At the r2SCAN+rVV10 level, monoclinic C4H11GaN2S2 [P21/c, #14] shows a N phonon band center of 738 cm⁻¹, a H phonon band center of 1721 cm⁻¹, a Ga phonon band center of 183 cm⁻¹, a C phonon band center of 831 cm⁻¹ and a S phonon band center of 229 cm⁻¹.